First-principles data

Within transition-state theory on RPBE//r2SCAN+rVV10, the etch step CF3I(g) → CF3 (on 1 Ge) + I (on 1 Ge) (CF3I breaking its C-I bond) on bare Ge(111), with adatoms and rest atoms (2×2) (cell area 1.66 nm²) (remark: not checked against measurements) is found to have a log10 of the reaction rate per free site in s⁻¹ from the gas phase at 1 Torr and 25 °C of -10.1, a log10 of the reaction rate per free site in s⁻¹ from the gas phase at 1 Torr and 250 °C of -5.2 and a log10 of the reaction rate per free site in s⁻¹ from the gas phase at 1 Torr and 600 °C of -2.3.

Within transition-state theory on rev-vdW-DF2//r2SCAN+rVV10, the etch step (*O)2SiF2 + NF3(g) → (*O)SiF3 + *ONF2 (NF3 breaking the Si-O back bond) on a-SiO2 with a surface fluorine concentration of 4.1 at./nm² (at the Si atom initially bonded to two F (1.56, 1.58 Å) and two O (1.60, 1.61 Å), 1.61 Å bond cleaved, 1.45 nm² surface cell) (remark: r2SCAN+rVV10 missed its lab check on barriers; a lower path may exist; one patch of a glass that a learned potential made; one site of one small amorphous model; the surface is metastable, as it has a lower form) is found to have a log10 of the reaction rate per free site in s⁻¹ from the gas phase at 1 Torr and 25 °C of -25.4, a log10 of the reaction rate per free site in s⁻¹ from the gas phase at 1 Torr and 250 °C of -13.4, a log10 of the reaction rate per free site in s⁻¹ from the gas phase at 1 Torr and 600 °C of -6.8, a decadic logarithm of the barrier-crossing rate constant in s⁻¹ from the adsorbed state at 25 °C of -18.5, a decadic logarithm of the barrier-crossing rate constant in s⁻¹ from the adsorbed state at 250 °C of -5.2 and a decadic logarithm of the barrier-crossing rate constant in s⁻¹ from the adsorbed state at 600 °C of 1.9.